Calculated properties

Task: estimate the r2SCAN+rVV10 result for the band of the bend of SiH bonded to Ge and two Si (2 modes per cell) beside the reacting site before the step SiHCl3(g) → SiHCl2* + Cl* (at two bonded surface atoms (bare Ge and bare Ge)) on otherwise H-terminated Si(110) (1.3 nm² cell).
Answer: intensity-weighted average harmonic wavenumber 618 1/cm and harmonic vibrational frequency upon H-to-D isotopic substitution 458 1/cm

Task: estimate the HSE06 result for the complex formed by Zn-site Cu and O-site S in wurtzite zinc(II) oxide (charge 0, spin 1/2, about Cs symmetry, nucleus: Cu with 3 O at 1.91 to 2.12 Å and 1 S at 2.22 Å, part of the defect and with the most spin).
Answer: Voronoi spin population of the atom 0.705 electrons, s contribution to the site's PAW-sphere spin magnetisation 0.006 electrons, p-projected spin magnetization within the atom's PAW sphere 0.008 electrons and d contribution to the site's PAW-sphere spin magnetisation 0.683 electrons

Task: estimate the r2SCAN+rVV10 result for a gain peak (mostly the antisymmetric deformation of CH3 bonded to C) in the infrared difference spectrum (after less before, reacting groups only, field normal to the surface, 20 cm-1 line width) of the step EtSH → SEt* + H* (EtSH dissociates at a bond to H) on clean (111) surface of copper (0.9 nm² cell) (remark: not checked against measurements; the product may have lower forms).
Answer: height-matched single-line IR intensity gained per simulation cell 6.1 km/mol

Task: estimate the binary-encounter-Bethe (BEB) theory on G0W0 levels//ωB97X-D3(BJ) result for gaseous Ga(GeH3)Cl2 (name: dichloro(germyl)gallium) (remark: not checked against measurements).
Answer: total cross section for ionization by electron impact at 100 eV 13.5 Å², total cross section for ionization by electron impact at 200 eV 10.5 Å², total cross section for ionization by electron impact at 500 eV 6.23 Å² and total cross section for ionization by electron impact at 1000 eV 3.83 Å²

Task: estimate the binary-encounter-Bethe (BEB) theory on G0W0 levels//ωB97X-D3(BJ) result for gaseous OH (name: hydroxyl radical) (remark: not checked against measurements).
Answer: kiz (Maxwellian, Te = 2 eV) 1e-17 m³/s, kiz (Maxwellian, Te = 3 eV) 1.4e-16 m³/s, kiz (Maxwellian, Te = 5 eV) 1.4e-15 m³/s and kiz (Maxwellian, Te = 10 eV) 9.8e-15 m³/s

Task: estimate the PBEsol ΔSCF on r2SCAN geometries result for a W atom (bonded to 1 N at 1.90 Å and 9 W at 2.66 to 3.40 Å; bonded to the added N; in the electrode's outer plane that the polarization points away from) at N on O's site (1.8 Å into the orthorhombic Hf0.5Zr0.5O2 from the electrode's outer plane that the polarization points away from) in a stack of orthorhombic Hf0.5Zr0.5O2 sandwiched between W(001) electrodes (remark: atoms' shifts narrowly missed their lab check; one small model of the interface).
Answer: W 4f chemical shift relative to the same atom in the absence of the defect 0.13 eV, initial-state contribution to the W 4f core-level shift relative to the same atom without the defect 0.06 eV and W 4f chemical shift due to final-state effects, relative to the same atom in the defect-free system 0.07 eV

Task: estimate the LDA result for rock salt ZnO with Se on 4.17% of the anion sites (stress-free, Zn48O46Se2 cell) (remark: the same calculation in r2SCAN+rVV10 missed its lab check).
Answer: ΔE vs. wurtzite (B4) 270.2 meV per formula unit

Task: estimate the r2SCAN+rVV10 result for HfO2 (polar orthorhombic Pca2₁) doped with Ca on 6.25% of the cation sublattice and charge-balanced by vacancies on 3.12% of O sites ((111) film at +2% biaxial strain, one quasi-random Hf30Ca2O62 cell, uniform polarization reversal through the tetragonal structure) (remark: this method missed its lab check; the tetragonal structure is distorted; real films switch at far lower fields).
Answer: Ec,int from the path's maximum slope, forward direction 10.1 MV/cm and intrinsic coercive field from max. dE/dP along the path, backward switching 5.7 MV/cm

Task: estimate the ωB97X-D3(BJ) result for the gas-phase protolysis Ru(C2H5)Cp(CO)2 + CH3SH → Ru(CH3S)Cp(CO)2 + C2H6.
Answer: new Ru–S bond length in the first product 2.37 angstrom, MBO(Ru–S) for the new bond in the first product 0.98, Hirshfeld charge of Ru in the first product 0.31 e, length of the newly formed H–C bond in the second product 1.10 angstrom and MBO(H–C) for the new bond in the second product 0.98

Task: estimate the ωB97M-V/C-PCM//B3LYP-D4 result for the aqueous oxidation of the Si-B bond of SiH2(OH)-BH3⁻ (a cluster model of boron-doped silicon) by H2O2 with HF (3 further explicit waters, etchant at 1 mol/L, its parts already together, one-step oxidation) (remark: this method missed its lab check; the change with temperature is unreliable; another of the molecules may react from a side branch more easily; B3LYP-D4 and ωB97M-V disagree, so the saddle may be misplaced; probably too high, as this functional overestimates saddles with a long O-O bond).
Answer: decadic logarithm of the Eyring–Polanyi rate per bond in s⁻¹ at 80 °C with the pre-formed etchant complex at 1 mol dm⁻³ -6.9

Task: estimate the r2SCAN with half a core hole result for an O atom (neighbours Ga at 1.82 Å (which has 4 O), Zn at 1.93 Å (4 O), In at 2.04 Å (5 O)) in non-crystalline In–Ga–Zn oxide with [In]:[Ga]:[Zn] = 1:1:2 (defect-free, quenched sample 5, 1 eV broadening, energy scale calibrated to ZnO's measured peak) (remark: such values missed their lab check; a learned potential made the glass).
Answer: E_onset (O K-edge, σ = 0.25 Mb) 531.92 eV, O K-edge XAS intensity-weighted average energy (IWAE, 528–548 eV) 539.16 eV, O K-edge XANES peak energy (peak 1 of 3) 535.0 eV, O K-edge XAS peak position (peak 2 of 3) 537.0 eV and O K-edge XAS peak energy E_peak (3rd of 3) 541.0 eV

Task: estimate the r2SCAN ΔSCF on r2SCAN+rVV10 geometries result for a Zr atom (in C13H17O4Zr; bonded to O and 6 C, and to O of the surface) of the adsorbed product of the step O-Zr(MeCp)2(OMe)* + O3 → O-Zr(MeCp)(OMe)(MeCpO3)* (earlier: Zr(MeCp)2Me(OMe) binds at O-H and loses Me as CH4) on α-cristobalite SiO2(101) with 4.9 single silanols per nm² (coverage 0.61 per nm²) (remark: its lab check passed, but had no case like this; its calibration, in a metal, may not carry over; the product may have lower forms; less sure for a transition metal in a compound).
Answer: Zr 3d5/2 BE (vs. E_vac of the adsorbate-free surface, one-point calibration to experiment) 187.17 eV

Task: estimate the r2SCAN on HSE06 geometries result for the complex formed by Zr-site Al and O-site N in ordered Hf0.5Zr0.5O2 in Pc (polar orthorhombic phase, Hf and Zr in alternate (001) planes, charge +1, spin 1/2, on the O site with 1 Hf and 2 Zr at a mean 2.11 Å, about C1 symmetry, nucleus: O with 2 Hf at 2.03 to 2.13 Å and 1 Zr at 2.11 Å, 2.61 Å from the atom with the most spin).
Answer: eQV_zz/h at the ¹⁷O nucleus 1.52 MHz and Voronoi spin population of the atom 0.031 electrons

Q: What does rev-vdW-DF2 give for atomic I adsorbed on Ni-terminated δ-Ni2Si(100) (axes b < a < c) precovered with 5.7 I per nm² (1.05 nm² cell) (remark: this method missed its lab check on clean surfaces)?
A: The adsorption energy ΔE_ads (exothermic negative) is -2.29 eV and the E_ads − E_ads(clean surface), positive if weaker is 0.82 eV.

Q: What does r2SCAN give for α-Ga2O3 in space group R-3c with Cl on 1.04% of its O sites, N(Cl) = 6.5×10²⁰ cm⁻³ (periodic array of neutral dopants, at the undoped r2SCAN lattice, no spin-orbit coupling) (remark: the same calculation in HSE06 missed its lab check)?
A: The rigid-band electron optical effective mass of the undoped host at equal carrier density is 0.374 m_0 and the unscreened Drude plasma frequency of the pure host with equivalent rigid-band electron doping is 1.55 eV.

Q: What does r2SCAN+rVV10 + harmonic transition-state theory on rescaled r2SCAN geometries and vibrations give for He_i diffusion in RuO2 (ruthenium oxide) in P42/mnm (in the slowest direction, within the (001) plane) (remark: not checked against measurements; run without spin, though r2SCAN would give the crystal moments; rough, as the barrier is comparable to kT)?
A: The log10 diffusivity (m²/s, T = 100 °C) is -28.3, the log10 diffusivity (m²/s, T = 400 °C) is -18.6, the log10 diffusivity (m²/s, T = 800 °C) is -14.2, the Arrhenius activation energy Ea of diffusion at 400 °C is 1.60 eV and the log₁₀ of the diffusivity prefactor in m²/s at 400 °C is -6.7.